Relaxed structures from a DFT study of C on P's site at the Ga core of the 30° Shockley partial in GaP (F-43m)

They can include metastable forms and reference structures, such as a clean host or a free molecule. Learned potentials proposed many of the starting structures, and made any amorphous part.

The defect in the dipole's cell (CGa288P287, charge +1), relaxed in r2SCAN:
576
Lattice="20.6184 -18.908 0.9328 19.5518 18.908 -0.8187 0 0 15.4207" pbc="T T T"
P 12.014 9.043 -0.342
Ga 27.629 9.818 -0.274
P 16.535 5.898 -0.172
Ga 25.447 6.674 -0.187
P 18.74 9.035 -0.157
P 25.415 9.029 -0.199
Ga 14.258 9.824 -0.225
Ga 20.968 9.816 -0.151
P 14.282 12.194 -0.205
P 21.08 2.744 -0.057
Ga 16.601 3.541 -0.105
Ga 23.296 3.532 -0.081
P 23.23 5.889 -0.138
Ga 18.767 6.676 -0.14
P 20.968 12.176 -0.122
Ga 16.526 12.973 -0.132
Ga 23.19 12.958 -0.148
P 16.582 15.338 -0.051
P 23.209 15.318 -0.077
Ga 18.828 16.134 -0.025
P 12.473 -0.443 0.143
P 18.979 -0.397 0.074
Ga 14.629 0.397 0.058
Ga 21.196 0.387 0.063
Ga 25.846 -2.745 0.246
Ga 12.495 -2.809 0.278
P 28.168 -6.672 0.393
Ga 10.317 -6.06 0.449
P 30.418 -3.453 0.389
Ga 30.405 -5.848 0.485
P 10.347 -3.745 0.455
P 8.074 -6.747 0.57
Ga 5.863 -2.794 0.685
Ga 32.668 -2.709 0.784
P 5.902 -0.416 0.82
Ga 3.753 0.422 0.923
P 39.62 -0.404 1.058
P 32.882 -0.325 1.106
Ga 37.418 0.407 1.11
P 4.053 2.771 1.151
Ga 6.325 3.539 1.218
P 6.382 5.902 1.319
Ga 32.907 3.56 1.426
Ga 30.988 0.972 1.517
P 33.177 5.919 1.461
Ga 8.637 6.657 1.502
P 9.212 -0.603 1.615
P 10.986 2.695 1.627
C 30.997 2.916 1.564
Ga 28.784 6.718 1.616
P 28.752 9.064 1.636
Ga 10.893 9.852 1.561
Ga 13.215 3.529 1.736
P 13.162 5.891 1.661
P 26.573 5.904 1.729
Ga 15.401 6.678 1.741
P 15.385 9.042 1.715
Ga 24.303 9.811 1.736
P 17.729 2.748 1.846
Ga 26.614 3.543 1.777
P 19.887 5.89 1.796
Ga 22.111 6.672 1.787
P 22.081 9.03 1.773
Ga 17.622 9.821 1.767
P 17.635 12.184 1.796
P 24.295 12.168 1.763
Ga 19.867 12.969 1.816
P 24.414 2.748 1.853
Ga 19.954 3.533 1.857
P 19.914 15.331 1.893
Ga 22.143 16.129 1.878
P 15.656 -0.399 2.038
P 22.346 -0.402 1.993
P 29.076 -0.304 1.983
Ga 11.305 0.372 1.996
Ga 17.867 0.394 1.998
Ga 24.56 0.394 1.967
P 17.997 -16.135 2.108
Ga 20.226 -15.34 2.081
P 20.242 -3.543 2.114
Ga 15.781 -2.757 2.136
Ga 22.466 -2.76 2.12
P 20.294 -12.979 2.159
Ga 15.841 -12.204 2.209
Ga 22.527 -12.193 2.173
P 15.859 -9.841 2.239
P 22.554 -9.829 2.203
Ga 18.081 -9.05 2.2
Ga 24.792 -9.045 2.249
P 18.068 -6.689 2.188
P 24.794 -6.675 2.226
Ga 20.292 -5.904 2.175
P 13.576 -3.561 2.223
P 27.018 -3.501 2.213
Ga 13.615 -5.92 2.262
Ga 27.034 -5.88 2.296
Ga 9.19 -2.892 2.306
Ga 29.265 -2.683 2.264
P 29.278 -9.868 2.395
Ga 11.422 -9.072 2.367
P 11.407 -6.723 2.397
P 31.529 -6.67 2.446
Ga 6.96 -5.966 2.509
Ga 33.776 -5.905 2.638
P 6.975 -3.613 2.559
Ga 7.21 0.388 2.628
P 33.816 -3.528 2.708
Ga 36.083 -2.768 2.809
P 2.723 -0.409 2.856
Ga 0.526 0.405 2.908
P 36.248 -0.398 3.006
Ga 34.07 0.466 3.057
P 7.496 2.707 3.133
Ga 30.015 3.551 3.234
P 34.184 2.814 3.273
Ga 32.097 6.721 3.398
Ga 9.778 3.441 3.479
P 9.773 5.832 3.461
P 29.901 5.907 3.501
P 12.014 9.041 3.515
Ga 12.013 6.659 3.564
Ga 14.255 9.83 3.628
Ga 27.638 9.828 3.574
P 14.271 12.204 3.647
P 14.353 2.742 3.707
P 27.789 2.801 3.68
P 16.529 5.891 3.684
P 23.234 5.893 3.713
Ga 18.763 6.673 3.716
Ga 25.45 6.683 3.654
P 18.741 9.034 3.697
P 25.42 9.039 3.653
Ga 20.971 9.818 3.704
P 20.979 12.181 3.732
Ga 16.517 12.974 3.722
Ga 23.205 12.968 3.707
P 21.082 2.745 3.795
Ga 16.591 3.53 3.754
Ga 23.294 3.536 3.771
P 16.564 15.339 3.801
P 23.255 15.333 3.775
Ga 18.807 16.133 3.829
P 19.011 -0.401 3.918
P 25.672 -0.397 3.925
Ga 14.478 0.391 3.935
Ga 21.217 0.39 3.902
Ga 27.848 0.465 3.85
P 21.323 -16.137 4.002
Ga 16.871 -15.332 4.033
Ga 23.565 -15.342 4.018
Ga 19.119 -2.758 4.031
P 12.233 -0.418 4.041
P 16.953 -12.975 4.123
P 23.637 -12.981 4.103
Ga 19.179 -12.191 4.093
P 19.198 -9.83 4.125
Ga 21.428 -9.046 4.126
P 21.417 -6.684 4.111
Ga 16.955 -5.907 4.116
Ga 23.65 -5.904 4.137
P 16.906 -3.548 4.059
P 23.606 -3.541 4.069
Ga 12.442 -2.772 4.138
Ga 25.838 -2.754 4.105
Ga 25.88 -12.204 4.169
P 25.913 -9.836 4.19
Ga 14.759 -9.054 4.177
P 14.74 -6.699 4.173
P 12.546 -9.848 4.261
Ga 28.156 -9.056 4.297
P 28.167 -6.674 4.251
Ga 10.262 -5.902 4.312
Ga 30.407 -5.862 4.344
P 10.223 -3.511 4.325
P 30.428 -3.466 4.265
P 8.065 -6.725 4.424
Ga 5.935 -2.794 4.534
P 6.181 -0.426 4.63
Ga 32.698 -2.762 4.651
Ga 3.934 0.394 4.745
P 39.547 -0.404 4.911
P 32.943 -0.397 4.975
Ga 37.345 0.412 4.966
P 4.084 2.757 4.996
Ga 6.343 3.527 5.058
P 6.391 5.895 5.163
Ga 33.195 3.62 5.27
P 33.2 5.964 5.322
Ga 30.966 0.652 5.446
P 30.96 2.927 5.379
Ga 8.641 6.656 5.35
Ga 28.78 6.684 5.446
Ga 10.892 9.85 5.418
P 10.944 2.671 5.507
P 13.151 5.875 5.521
P 28.756 9.04 5.472
Ga 13.196 3.505 5.602
Ga 26.634 3.559 5.609
P 19.89 5.889 5.65
P 26.565 5.909 5.577
Ga 15.393 6.669 5.595
Ga 22.113 6.67 5.64
P 15.381 9.037 5.566
P 22.08 9.027 5.628
Ga 17.62 9.817 5.62
Ga 24.301 9.805 5.591
P 17.635 12.182 5.645
P 24.29 12.161 5.623
P 17.734 2.748 5.698
P 24.426 2.751 5.695
Ga 19.957 3.531 5.711
Ga 19.868 12.969 5.665
P 19.918 15.332 5.734
Ga 22.147 16.134 5.716
P 15.676 -0.405 5.835
P 22.32 -0.403 5.849
P 28.97 -0.388 5.839
Ga 17.881 0.392 5.819
Ga 24.522 0.396 5.826
Ga 20.204 -15.34 5.931
P 17.965 -16.133 5.951
P 20.283 -12.981 6.013
Ga 22.517 -12.193 6.028
P 18.068 -6.683 6.048
Ga 20.292 -5.902 6.033
P 13.578 -3.568 6.043
P 20.238 -3.543 5.973
Ga 15.783 -2.763 5.974
Ga 22.461 -2.761 5.976
Ga 11.178 0.363 6.046
Ga 15.865 -12.175 6.07
P 15.868 -9.822 6.101
P 22.546 -9.831 6.058
Ga 24.784 -9.053 6.106
Ga 18.089 -9.042 6.059
P 24.782 -6.687 6.082
Ga 13.618 -5.927 6.1
P 26.988 -3.533 6.073
Ga 29.232 -2.746 6.138
P 29.278 -9.87 6.248
Ga 11.421 -9.082 6.186
P 11.409 -6.734 6.187
Ga 27.019 -5.903 6.155
P 31.528 -6.674 6.308
Ga 6.954 -5.977 6.376
Ga 9.159 -2.89 6.375
Ga 33.776 -5.91 6.506
P 6.951 -3.629 6.453
P 33.816 -3.537 6.594
P 2.747 -0.401 6.64
Ga 36.081 -2.77 6.673
Ga 0.54 0.405 6.706
Ga 7.081 0.405 6.682
P 36.229 -0.401 6.884
Ga 34.033 0.442 7.007
P 7.458 2.734 7.011
P 9.156 -0.598 7.061
P 34.226 2.796 7.184
Ga 9.755 3.461 7.349
P 9.764 5.844 7.319
Ga 32.095 6.736 7.274
Ga 29.866 3.63 7.396
P 29.874 5.969 7.384
Ga 12.009 6.662 7.42
P 12.014 9.041 7.37
Ga 27.634 9.805 7.419
P 16.536 5.898 7.538
Ga 25.448 6.673 7.518
P 25.417 9.027 7.508
Ga 14.258 9.823 7.483
P 14.282 12.193 7.502
P 14.378 2.741 7.56
P 21.085 2.743 7.649
P 27.701 2.777 7.559
Ga 16.604 3.54 7.606
Ga 23.303 3.53 7.624
P 23.232 5.887 7.568
Ga 18.769 6.675 7.57
P 18.74 9.035 7.552
Ga 20.969 9.814 7.559
P 20.968 12.175 7.588
Ga 16.526 12.97 7.575
Ga 23.19 12.956 7.562
P 23.208 15.317 7.631
Ga 27.809 0.432 7.727
P 16.584 15.334 7.65
Ga 18.828 16.134 7.679
P 21.324 -16.138 7.841
P 18.977 -0.398 7.779
P 25.63 -0.404 7.766
Ga 14.631 0.396 7.768
Ga 21.193 0.386 7.764
Ga 16.9 -15.336 7.913
Ga 23.569 -15.346 7.857
P 23.637 -12.986 7.949
P 16.89 -3.541 7.916
P 23.593 -3.549 7.924
Ga 19.107 -2.755 7.887
P 12.474 -0.443 7.854
P 16.957 -12.977 7.983
Ga 19.181 -12.192 7.952
Ga 25.884 -12.216 8.018
P 19.2 -9.832 7.982
P 25.912 -9.845 8.043
Ga 14.75 -9.044 8.037
Ga 21.427 -9.05 7.984
P 14.726 -6.687 8.031
P 21.414 -6.689 7.967
Ga 16.945 -5.901 7.973
Ga 23.644 -5.91 7.994
Ga 12.496 -2.81 7.988
Ga 25.819 -2.759 7.964
P 12.529 -9.819 8.118
P 28.164 -6.681 8.109
P 30.425 -3.469 8.129
Ga 28.155 -9.062 8.152
Ga 10.318 -6.063 8.158
Ga 30.404 -5.859 8.204
P 10.348 -3.747 8.165
P 8.076 -6.757 8.272
Ga 5.863 -2.796 8.395
Ga 32.693 -2.704 8.525
P 5.901 -0.417 8.528
Ga 3.751 0.421 8.628
P 39.618 -0.404 8.749
Ga 37.414 0.403 8.801
P 32.844 -0.35 8.896
P 4.048 2.77 8.859
Ga 6.322 3.538 8.927
P 6.38 5.9 9.03
Ga 33.156 3.617 9.149
P 33.2 5.961 9.182
Ga 8.636 6.655 9.213
P 9.211 -0.604 9.326
P 10.986 2.695 9.337
P 30.946 2.898 9.323
Ga 28.76 6.731 9.332
P 28.749 9.073 9.342
Ga 10.892 9.85 9.274
Ga 13.215 3.528 9.447
P 13.162 5.89 9.372
P 26.563 5.905 9.442
P 15.385 9.042 9.425
Ga 24.307 9.808 9.447
Ga 26.614 3.548 9.513
P 19.892 5.889 9.507
Ga 15.401 6.678 9.45
Ga 22.116 6.669 9.499
P 22.084 9.028 9.483
Ga 17.622 9.821 9.477
P 17.634 12.184 9.505
P 24.296 12.165 9.472
Ga 19.867 12.969 9.525
P 28.885 -0.395 9.644
P 17.737 2.749 9.557
P 24.412 2.747 9.566
Ga 19.964 3.531 9.57
P 19.913 15.331 9.601
Ga 22.141 16.129 9.586
P 15.66 -0.398 9.748
P 22.32 -0.406 9.704
Ga 11.305 0.371 9.707
Ga 17.873 0.394 9.71
Ga 24.522 0.39 9.687
P 18 -16.14 9.816
Ga 20.227 -15.344 9.789
P 20.234 -3.544 9.824
Ga 15.783 -2.757 9.847
Ga 22.456 -2.763 9.832
P 20.291 -12.984 9.869
Ga 15.865 -12.176 9.927
Ga 22.523 -12.2 9.883
P 22.547 -9.837 9.913
Ga 18.089 -9.042 9.912
P 18.068 -6.684 9.899
P 24.776 -6.695 9.937
Ga 20.291 -5.903 9.886
P 13.577 -3.56 9.933
P 26.97 -3.544 9.925
P 15.868 -9.822 9.952
Ga 24.783 -9.059 9.96
Ga 13.615 -5.919 9.973
Ga 27.01 -5.907 10.009
Ga 9.19 -2.893 10.016
Ga 29.197 -2.72 9.973
Ga 30.933 0.644 9.957
P 29.277 -9.871 10.107
Ga 11.423 -9.073 10.08
P 11.407 -6.724 10.107
P 31.532 -6.675 10.162
Ga 6.963 -5.975 10.216
P 6.975 -3.619 10.268
Ga 7.207 0.387 10.338
Ga 33.783 -5.915 10.354
P 33.837 -3.549 10.429
Ga 36.102 -2.776 10.521
P 2.723 -0.409 10.56
Ga 0.526 0.405 10.608
P 36.327 -0.416 10.713
Ga 34.141 0.378 10.793
P 7.494 2.706 10.843
P 34.242 2.761 11.024
Ga 32.101 6.727 11.136
Ga 9.777 3.441 11.189
P 9.772 5.832 11.172
P 12.014 9.04 11.227
Ga 29.894 3.693 11.302
P 29.866 6.014 11.255
Ga 12.012 6.659 11.275
Ga 14.256 9.826 11.341
Ga 27.64 9.823 11.295
P 14.355 2.742 11.417
P 27.737 2.759 11.428
P 16.531 5.891 11.394
P 23.238 5.89 11.429
Ga 18.765 6.673 11.426
Ga 25.454 6.681 11.379
P 18.742 9.034 11.407
P 25.422 9.037 11.367
Ga 20.972 9.818 11.414
P 14.276 12.197 11.363
P 20.979 12.181 11.442
Ga 16.52 12.97 11.435
Ga 23.205 12.967 11.416
P 21.092 2.746 11.512
Ga 16.594 3.53 11.464
Ga 23.309 3.532 11.496
P 16.573 15.332 11.517
P 23.253 15.333 11.484
Ga 18.812 16.131 11.541
P 19.014 -0.399 11.635
P 25.617 -0.407 11.643
Ga 14.48 0.391 11.646
Ga 21.221 0.39 11.627
Ga 27.807 0.383 11.589
P 21.319 -16.137 11.714
Ga 23.562 -15.343 11.728
Ga 19.12 -2.757 11.745
Ga 16.898 -15.341 11.764
P 16.96 -12.979 11.837
P 23.636 -12.983 11.814
Ga 19.182 -12.193 11.806
P 19.199 -9.831 11.836
Ga 21.426 -9.049 11.838
P 21.411 -6.689 11.822
Ga 16.957 -5.903 11.829
Ga 23.642 -5.911 11.849
P 23.589 -3.551 11.781
P 16.907 -3.546 11.771
Ga 12.442 -2.772 11.848
Ga 25.814 -2.759 11.818
P 12.235 -0.418 11.751
Ga 25.88 -12.204 11.88
P 25.913 -9.836 11.901
Ga 14.762 -9.047 11.892
P 14.741 -6.693 11.885
P 12.549 -9.841 11.975
Ga 28.157 -9.053 12.007
P 28.17 -6.673 11.959
Ga 10.263 -5.902 12.023
Ga 30.409 -5.84 12.05
P 10.223 -3.511 12.035
P 30.439 -3.447 11.96
P 8.066 -6.729 12.137
Ga 5.935 -2.797 12.243
P 6.177 -0.427 12.34
Ga 32.731 -2.733 12.359
Ga 3.929 0.394 12.455
Ga 31.023 0.652 12.458
P 39.579 -0.407 12.624
P 33.068 -0.411 12.738
Ga 37.388 0.408 12.68
P 4.082 2.757 12.707
Ga 6.342 3.528 12.768
P 6.391 5.896 12.874
Ga 33.183 3.609 12.982
P 33.208 5.959 13.041
Ga 8.641 6.658 13.061
Ga 10.892 9.857 13.127
P 10.944 2.671 13.217
P 30.989 2.88 13.204
P 13.151 5.874 13.231
Ga 28.773 6.709 13.221
P 28.752 9.06 13.212
Ga 13.196 3.505 13.311
P 26.567 5.904 13.302
Ga 15.394 6.668 13.306
P 15.382 9.035 13.279
P 22.081 9.028 13.339
Ga 17.621 9.817 13.332
Ga 24.302 9.807 13.304
P 24.29 12.162 13.334
P 17.735 2.749 13.409
P 24.437 2.751 13.433
Ga 19.958 3.532 13.422
Ga 26.653 3.548 13.362
P 19.89 5.89 13.361
Ga 22.114 6.67 13.353
P 17.636 12.181 13.359
Ga 19.869 12.969 13.377
P 19.918 15.332 13.449
Ga 22.147 16.134 13.429
P 15.677 -0.404 13.547
P 29.087 -0.332 13.488
Ga 17.882 0.393 13.534
P 22.33 -0.401 13.579
Ga 24.537 0.395 13.564
P 17.976 -16.135 13.687
Ga 20.208 -15.34 13.653
P 20.287 -12.98 13.727
Ga 22.52 -12.191 13.74
Ga 20.293 -5.901 13.745
P 20.24 -3.541 13.687
Ga 15.783 -2.762 13.687
Ga 22.463 -2.759 13.693
Ga 15.866 -12.174 13.78
P 15.871 -9.82 13.812
P 22.549 -9.829 13.769
Ga 18.091 -9.04 13.77
Ga 24.786 -9.049 13.816
P 18.07 -6.682 13.76
P 24.786 -6.683 13.791
Ga 13.619 -5.924 13.813
P 13.579 -3.566 13.755
P 26.998 -3.521 13.771
Ga 29.228 -2.675 13.803
Ga 11.177 0.363 13.756
Ga 11.421 -9.076 13.902
P 11.409 -6.728 13.898
Ga 27.023 -5.89 13.858
P 29.279 -9.868 13.959
P 31.53 -6.667 14.014
Ga 6.954 -5.977 14.088
Ga 9.158 -2.889 14.085
Ga 33.78 -5.91 14.219
P 6.95 -3.629 14.163
P 33.827 -3.54 14.303
Ga 36.09 -2.766 14.386
P 2.751 -0.401 14.358
Ga 0.545 0.406 14.429
Ga 7.079 0.405 14.392
P 36.297 -0.404 14.604
Ga 34.122 0.456 14.665
P 7.458 2.735 14.72
P 9.154 -0.597 14.771
P 34.193 2.803 14.923
P 9.765 5.845 15.029
Ga 32.09 6.743 14.988
Ga 9.755 3.461 15.058
P 29.899 5.918 15.118
Ga 12.009 6.663 15.13
P 14.376 2.742 15.27
P 27.785 2.795 15.299
Ga 30.03 3.551 15.317
Ga 27.919 0.451 15.395
P 25.716 -0.39 15.487
P 21.33 -16.137 15.56
Ga 16.869 -15.336 15.638
Ga 23.573 -15.345 15.572
P 16.891 -3.541 15.628
P 23.613 -3.538 15.636
Ga 19.108 -2.754 15.6
P 16.958 -12.978 15.693
P 23.64 -12.983 15.661
Ga 19.181 -12.191 15.663
Ga 25.886 -12.212 15.729
P 19.203 -9.83 15.693
Ga 14.751 -9.044 15.747
Ga 21.431 -9.045 15.695
P 14.728 -6.687 15.743
P 21.422 -6.683 15.678
Ga 16.946 -5.9 15.685
Ga 23.654 -5.9 15.704
P 12.53 -9.814 15.828
P 25.916 -9.84 15.753
Ga 28.157 -9.055 15.861
